First-principles data

## hexagonal Ti₂AlN in P6₃/mmc, iridium diffusion by exchange with a vacancy, Al-site substitutional–vacancy pair, vacancy also on the Al site
optB86b-vdW on r2SCAN geometries results
remark: the same calculation in r2SCAN missed its lab check; diffusion in real samples may be far faster
activation energy of diffusion with equilibrium vacancies, referenced to bulk Al: 3.94 eV

## tetragonal Ti₂CN in I4₁/amd, interstitial oxygen diffusion, parallel to [001], the direction of highest diffusivity, in O₂ gas at 1 bar, treated as a dilute solid solution with no compound phases, at equilibrium O replaces one N and pushes it off its site
r2SCAN + harmonic transition-state theory results
remark: not checked against measurements; the lowest interstitial has a host atom off its site, which may take a high barrier to reach; in the undisturbed crystal it would dissolve less, bind to vacancies much more strongly and perhaps move faster; reaching this path from the most stable site may cost more
common logarithm of the permeability coefficient in atoms per metre per second at 100 °C: -16.9
common logarithm of the permeability coefficient in atoms per metre per second at 400 °C: -1.6
common logarithm of the permeability coefficient in atoms per metre per second at 800 °C: 5.5

## P21/c-phase Hf₀.₅Zr₀.₅O₂ with 6.25% of the cation sites taken by La and 3.12% of the anion sites taken by H, σ = 0, single SQS configuration, Hf₁₅Zr₁₅La₂O₆₂H₂
r2SCAN+rVV10 results
remark: not checked against measurements
minimum pseudocubic lattice parameter: 5.137 Å
intermediate pseudo-cubic cell parameter: 5.238 Å
longest pseudocubic lattice parameter: 5.286 Å

## splitting of surface-bound SiH₂I₂ into surface-bound SiHI₂ and H on the Ni/Si-terminated (111) face of NiSi already carrying 2.6 PF₃ adsorbates per square nanometer, slab area 1.16 × 10⁻¹⁴ cm² per cell
optB88-vdW//rev-vdW-DF2 results
remark: the same calculation in rev-vdW-DF2 missed its lab check on clean surfaces' barriers; the barrier may be too high, as the path starts above the reactants' lowest state; the layer rearranges into a higher form than its reference, and a lower one may exist; any barrier to entering the layer is left out
transition-state energy relative to the gas-phase reactant: 0.04 eV